First-principles data

At the r2SCAN+SOC level, positive charge carriers (holes) in GeAs₂O₇ in P1̄ (remark: The holes are so heavy that they may hop rather than move in bands, which the calculation assumes) shows a Seebeck coefficient at 300 K (doping 1e+18 per cm³) of 708 μV/K, a Seebeck coefficient at 300 K (doping 1e+19 per cm³) of 510 μV/K, a Seebeck coefficient at 300 K (doping 1e+20 per cm³) of 313 μV/K and a Seebeck coefficient at 300 K (doping 1e+21 per cm³) of 126 μV/K.
At the r2SCAN+SOC level, electrons in NdCuOTe in P4/nmm shows a Seebeck coefficient at 300 K (doping 1e+18 per cm³) of -627 μV/K, a Seebeck coefficient at 300 K (doping 1e+19 per cm³) of -429 μV/K, a Seebeck coefficient at 300 K (doping 1e+20 per cm³) of -233 μV/K and a Seebeck coefficient at 300 K (doping 1e+21 per cm³) of -77 μV/K.
At the r2SCAN+SOC level, conduction electrons in Sn₂Mg₂AsP₃ in C2 shows a Seebeck coefficient at 300 K (doping 1e+18 per cm³) of -259 μV/K, a Seebeck coefficient at 300 K (doping 1e+19 per cm³) of -100 μV/K, a Seebeck coefficient at 300 K (doping 1e+20 per cm³) of -99 μV/K and a Seebeck coefficient at 300 K (doping 1e+21 per cm³) of -64 μV/K.
At the HSE06+SOC level, positive charge carriers (holes) in ZnC₂O₄ in P2₁/c shows a Seebeck coefficient at 300 K (doping 1e+18 per cm³) of 694 μV/K, a Seebeck coefficient at 300 K (doping 1e+19 per cm³) of 495 μV/K, a Seebeck coefficient at 300 K (doping 1e+20 per cm³) of 299 μV/K and a Seebeck coefficient at 300 K (doping 1e+21 per cm³) of 115 μV/K.